Simulation summary

Au-site Ge impurity at the 60° dislocation (b = 1/2⟨110⟩) in gold (Au) (Fm-3m) (dislocation with b = 1/2⟨110⟩ lying along ⟨110⟩ in the (111) slip plane, defect–image distance 8.7 Å along the line) was studied in DFT (PBEsol), where its shortest bond length of Ge at the dislocation core equals 2.67 Å, its net charge of Ge at the dislocation core from Löwdin population analysis equals -0.78 e, its distance from the dislocation core center to the most stable site equals 6.1 Å and its ΔV/V (Voronoi) of its most favorable site in the clean core equals 0.0 %.
an adsorbed Zn monomer on two Zn monolayers grown pseudomorphically on Cu(100) was studied in DFT (PBEsol) (remark: not checked against measurements; the adatom is metastable, as it's lower once it enters or rearranges the surface; it may sink or react before it hops; the adatom is partly embedded, or the surface buckles under it; probably depends on the cell's size; the added element's arrangement is assumed), where its lowest hopping diffusion barrier equals 0.174 eV and its hopping diffusion barrier along the second easiest direction equals 0.291 eV.
a non-defective Hf-O bond near the HfO2-on-InP(001) interface (In-terminated) (3.0 Å into the amorphous HfO2 from interface 1, the upper cation-terminated (001) face of InP against HfO2, total charge 0, reaction: Hf-O + H2 → Hf-H + H-O) was studied in RPBE (remark: one path at one site in one model; the bonds that change differ from those named; not checked against measurements), where its forward activation energy equals 0.53 eV, its reverse energy barrier equals 0.43 eV and its ΔE = E_final − E_initial equals 0.10 eV.
BCl3 on a hydroxylated MgO(111) slab, bridging OH density 13.1 nm⁻² (adsorbed without dissociation, 1.09/nm²) was studied in rev-vdW-DF2//r2SCAN+rVV10 (remark: not checked against measurements; a bond of the surface opens), where its ΔE_ads (negative means binding) equals -1.83 eV.
The band of the O-H stretch of OH bonded to Ga and In (one mode per cell) at the reacting site before the step O-H* + O-AlMe2* → (O)2AlMe* + CH4 (earlier: AlMe3 monomer binds at O-H and loses Me as CH4) on amorphous InGaZnO4 with 6.9 OH/nm² (cell area 1.2 nm²) was studied in rev-vdW-DF2 (remark: such values missed their lab check in r2SCAN+rVV10; one small patch, and a learned potential made the glass), where its band position (harmonic approximation) equals 3662 cm-1.
Within r2SCAN meta-GGA, B_Si with additional H near the SiO2/Si(001) interface of model 3 (3.5 Å on the silicon side of interface no. 1) (remark: one site in one model; not checked against measurements) is found to have a passivation energy E_pass vs. molecular H2 (E_F = E_v + E_g/2 of Si, exothermic if negative) of 0.05 eV.
The reaction As-Se + NH3 → As-NH2 + H-Se of one molecule with one As-Se bond in As2Se3 in the amorphous state (minimum from a search over such bonds) was studied in r2SCAN+rVV10 (remark: barely checked against measurements; a learned potential made the glass; probably about 0.2 eV too low, to judge by coupled cluster on molecules), where its ΔE‡ (relative to the separated gas molecule and glass) equals 0.69 eV.
Substitutional Nb on the vanadium site in vanadium aluminum carbide (V2AlC) (P63/mmc) was studied in optB86b-vdW on r2SCAN geometries (remark: not checked against measurements), where its solution energy of Nb relative to bulk Nb and bulk V equals 0.30 eV.
Within r2SCAN meta-GGA, Co solute at the Ir Σ5(310)[001] STGB (fcc) (substitutional solute on the Ir site, 1.07 atoms nm⁻²) (remark: the solute's site lies off the boundary plane; the functionals differ on the solute's moment) is found to have a Co impurity moment of 1.94 Bohr magnetons.
Within ωB97X-D3(BJ), the gas-phase oxidative addition TaHCp2 + Si2H6 → TaH(SiH3)2Cp2 is found to have a r(Si···Si) in the product, broken bond of 2.97 Å, a Si–Si Mayer bond order in the product (cleaved bond) of 0.15, a Ta-Si distance of the shorter new bond in the product of 2.58 Å, a product Ta-Si Mayer bond order, shorter of the new bonds of 0.89, a longer new Ta-Si bond length in the product of 2.60 Å and a MBO(Ta-Si), longer new bond, product of 0.86.
Within DD-r2SCAN, substitutional N on the O site in polar orthorhombic hafnium dioxide (Pca21) (O site type: 3 × Hf at mean 2.10 Å, spin polarization 1 μB at q = +4 and 0 μB at q = +3) (remark: it has rearranged away from the named sites; one charge is never the lowest (negative U); such values missed their lab check) is found to have a relaxation energy in charge state +4, from the equilibrium geometry of charge state +3 of 1.41 eV, a dimensionless Huang–Rhys coupling constant S for the defect relaxing in charge state +4 from its charge +3 geometry of 36, an effective harmonic phonon energy of the q = +4 potential energy curve in the +4/+3 configuration coordinate diagram of 34 meV, a relaxation energy in charge state +3, from the equilibrium geometry of charge state +4 of 1.48 eV, a dimensionless Huang–Rhys coupling constant S for the defect relaxing in charge state +3 from its charge +4 geometry of 39 and an effective harmonic phonon energy of the q = +3 potential energy curve in the +4/+3 configuration coordinate diagram of 33 meV.
The removal of one surface atom as NO(g) on initially bare ZrN(100), after replacing 4.8 N per nm² by 2 O each (0.84 nm² cell) was studied in r2SCAN+rVV10 (remark: not checked against measurements; a rebuilt layer, which a real surface needn't reach; an upper bound), where its lowest-energy removal cost among the sites examined, any ligands taken off the surface equals 9.86 eV.
Within HSE06 on r2SCAN+rVV10 geometries, zinc blende GaN with Ca on 33.3% of the cation sites and Nb on 16.7% of the cation sites (stress-free, one quasi-random Ga24Ca16Nb8N48 cell) (remark: not checked against measurements) is found to have a valence-band maximum relative to that of the wurtzite phase, aligned at the anions of 0.00 eV and an E_CBM − E_CBM(wurtzite), aligned at the anions of -0.36 eV.
The reaction O-H* + SiMe3(NMe2) → O-SiMe3* + HNMe2 (first ligand exchange) on α-quartz SiO2(10-10) (7.6 vicinal silanols nm⁻²) (1.31 nm² surface cell) was studied in RPBE//r2SCAN+rVV10 (remark: r2SCAN+rVV10 missed its lab check on barriers; a barrierless path may exist; a higher saddle may lie on the way; a lower path may exist; other bonds change too; the saddle covers only a later part of the step; the saddle covers only part of the step), where its backward barrier from the adsorbed products equals 1.92 eV.
an Ni atom dissolved interstitially in amorphous WO3 (defect charge +2, E_F at mid-gap, mean over cells (lowest-energy site in each)) was studied in DD-PBE0 on r2SCAN geometries (remark: not checked against measurements; a learned potential made the glass; the glass settled further in some cells), where its incorporation energy relative to an isolated Ni atom equals -7.50 eV.
an Rh atom dissolved interstitially in amorphous CaMgSi2O6 (charge state +1, averaged over the lowest-energy site in each cell) was studied in r2SCAN meta-GGA (remark: this method missed its lab check; a learned potential made the glass), where its NN distance around Rh equals 2.09 Å.
Within ωB97M-V//ωB97X-D3(BJ), gaseous MgCp(NHtBu) (name: (tert-butylamido)(cyclopentadienyl)magnesium) (remark: not checked against measurements) is found to have a vertical ionization potential of 7.44 eV and an adiabatic IP of 7.19 eV.
the cleavage of the Ta–O bond by HF in water for the TaO(OH)2-OTaO(OH)2 cluster model of Ta2O5 (plus 4 explicit H2O, etchant conc. 1 M, route beginning with attachment of the incoming group to the metal) was studied in ωB97M-V/C-PCM//B3LYP-D4 (remark: this method missed its lab check; the vibrations don't confirm a saddle; the metal has fewer neighbors than in many solids, so may react far more easily than its film; the metal may hold too few waters; ωB97M-V's barriers on metals are below measured ones; forms with a further bridge, which can be much lower, were left out), where its largest free energy barrier at 25 °C measured from the reactants or any preceding minimum equals 88.7 kJ mol⁻¹ and its log10 of the Eyring rate constant per bond (s⁻¹) at 25 °C and 1 M etchant equals -2.7.
Within rev-vdW-DF2, the reaction Rh(EtCp)(cod)* + O* → Rh(cyclo[CCH2CH2CHCHCH2CH2CH])(EtCp)* + OH* on Rh(211) precovered with 7.9 O per nm² (1.78 nm² cell, cod: 1,5-cyclooctadiene) (remark: the barrier may be too high, as the path starts above the reactants' lowest state; the surface itself rearranges) is found to have a carbon-hydrogen distance in the activated complex (bond being broken) of 1.47 Å, a transition-state H–O distance for the bond being formed of 1.25 Å, a TS imaginary mode frequency with a frozen slab (absolute value) of 1317 cm-1, a net atomic Bader charges summed over the adsorbate in the transition state of -0.21 e and a zero-point energy correction to the forward activation energy of -0.15 eV.
Within r2SCAN meta-GGA, substitutional As on the Te site neighboring a Te monovacancy in cadmium telluride (CdTe) (charge +1, atom: Te with 4 Cd at 2.76 to 2.88 Å, 4.7 Å from the defect) is found to have a ground-state Bader charge of Te of -0.59 e and a defect-induced change in the Bader charge on tellurium of 0.01 e.
Within HISS, an In dangling bond (backed by two P and one O) with Mg in place of the In near the interface of Al2O3 on In-terminated InP(001) (0.4 Å into InP from interface 1 (cation-terminated top (001) face of InP, in contact with Al2O3)) (remark: one site in one model; includes a wider rearrangement of the stack; a hybrid's energy for a metal is a doubtful reference; not checked against measurements) is found to have a passivation reaction energy (negative if exothermic) exchanging atoms with hcp Mg and tetragonal In (Fermi level at mid-gap of InP) of -1.56 eV.
a single gas-phase pair of neutral Tc and Re atoms (pair energy minus the sum of the isolated-atom energies, lowest state found) was studied in scalar-relativistic PBE0 (remark: not checked against measurements), where its pair interaction energy at an interatomic distance of 0.35 Å equals 10731.3 eV, its pair interaction energy at an interatomic distance of 0.4 Å equals 7347.9 eV, its pair interaction energy at an interatomic distance of 0.45 Å equals 5116.8 eV, its pair interaction energy at an interatomic distance of 0.5 Å equals 3603.9 eV, its pair interaction energy at an interatomic distance of 0.6 Å equals 1923.0 eV and its pair interaction energy at an interatomic distance of 0.7 Å equals 1098.1 eV.
the reaction Co(tmeda)Cl2* → CoCl2* + tmeda* on Si-terminated CoSi2(111) precovered with 16.1 Si per nm² (1.49 nm² cell, tmeda: tetramethylethylenediamine) was studied in rev-vdW-DF2 (remark: this method missed its lab check on clean surfaces' barriers; the clean surface was searched harder than the layer; only an estimate, as no saddle converged; a reactant or product has no intact minimum), where its ΔE_TS relative to the clean surface (gas-phase reference for both) equals 0.31 eV.
a C dangling bond (backed by three C, a C on a Si site of the top layer) with added S near the interface of SiO2 on the polar faces of 4H-SiC (model 4) (4H-SiC(0001) Si-face/SiO2, interface no. 1, 1.1 Å on the semiconductor side) was studied in HSE06 hybrid DFT (remark: one site in one model; its depth differs with its charge), where its net magnetic moment (spin only) in charge state -1 equals 0.00 Bohr magnetons, its d_min of the S atom (bond to C, q = -1) equals 1.777 Å and its IAO partial charge on S (charge state -1) equals -0.48 e.
Within ωB97M-V/SMD//B3LYP-D4, the Ge(SiH3)(OH)2-SiH3 + HO2⁻ reaction in aqueous solution (Ge–Si bond oxidation, SiGe cluster model) (2 extra explicit H2O, [etchant] = 1 M, multistep oxidation pathway) (remark: this method missed its lab check; ωB97M-V's barriers for Ge and SiGe are far above those from measured etch rates) is found to have an electronic part (gas phase) of the Gibbs activation barrier at 25 °C of 70.9 kJ mol⁻¹, an implicit solvation term in ΔG‡ (25 °C) of -2.8 kJ mol⁻¹, a ZPE part of the Gibbs barrier (25 °C) of -7.8 kJ mol⁻¹, a thermal enthalpy part of the Gibbs energy barrier at 25 °C of 2.3 kJ mol⁻¹ and a −TΔ‡S (25 °C) of -3.7 kJ mol⁻¹.
Ca on Ga's site next to a vacancy of Ga in wurtzite GaN (P63mc) (net spin 1 μB at charge -1 and 2 μB at charge -2, in a metastable form at charge -1) was studied in DD-r2SCAN (remark: may be a broken-symmetry spin state; one charge is never the lowest (negative U); the pair isn't bound at some charges), where its total mass-weighted distortion ΔQ (-1/-2) equals 2.30 amu^½ Å and its ΔR_max between charge states -1 and -2 equals 0.25 Å.
Within HSE06 ΔSCF on r2SCAN+rVV10 geometries, a surface N atom (bonded to 2 H and 2 Si; donating 2 H bonds to O; 1.3 Å below the adsorbate-free surface's top heavy atom) beside intact adsorbed ZrCl4 on β-Si3N4(0001) with 6.0 OH and 6.0 NH per nm² (coverage 0.67 per nm²) (remark: its lab check passed, but had no case like this; the surface is metastable, as it has a lower form; a bond of the surface opens) is found to have a N 1s binding energy (referenced to the vacuum level of the adsorbate-free surface, calibrated to one measured line) of 405.94 eV and a N 1s chemical shift referenced to the substrate's own N 1s line of 3.04 eV.
the aqueous cleavage of the P-O bond of PO(OH)2-OPO(OH)2 (a cluster model of phosphosilicate glass) by F⁻ (3 further explicit waters, etchant at 1 mol/L, associative path) was studied in ωB97M-V/C-PCM//B3LYP-D4 (remark: this method missed its lab check), where its Gibbs free energy of the reactant complex relative to the separated reactants at 25 °C equals -60.0 kJ mol⁻¹.
Within HSE06 on r2SCAN geometries, an O atom (bonded to 2 In and 1 Ga at 1.83 to 2.09 Å) in amorphous indium gallium zinc oxide with an atomic ratio of In:Ga:Zn = 2:3:1 (defect-free, melt-quenched sample 5) (remark: such values missed their lab check; a learned potential made the glass) is found to have a ¹⁷O quadrupole coupling C_Q (eQV_zz/h) of 5.62 MHz.
Within ωB97M(2) with measured sublimation enthalpies, the reaction CoCp2(g) + 5/7 (CH3)3CNH2(g) → Co(s) + 15/7 CpH(g) + 5/7 CH3C(CH2)NH2(g) (remark: the same calculation in ωB97M-V missed its lab check) is found to have a ΔH_rxn(298 K) of 2.22 eV.
an Zn atom dissolved interstitially in amorphous ZrSiO4 (defect charge +1, E_F at mid-gap, mean over cells (lowest-energy site in each)) was studied in r2SCAN meta-GGA (remark: not checked against measurements; a learned potential made the glass; charge or spin leaves the guest in some cells), where its solution energy relative to bulk Zn equals 0.48 eV and its incorporation energy relative to an isolated Zn atom equals -0.99 eV.
Within r2SCAN meta-GGA, an O atom (neighbours Ga at 1.86 Å (which has 4 O), Zn at 1.89 Å (4 O), In at 2.15 Å (6 O)) in amorphous In-Ga-Zn oxide (In:Ga:Zn = 2:1:3) (defect-free, quenched sample 6) (remark: not checked against measurements; a learned potential made the glass) is found to have an initial-state ΔBE(O 1s) vs. the O mean in the defect-free film of 0.23 eV.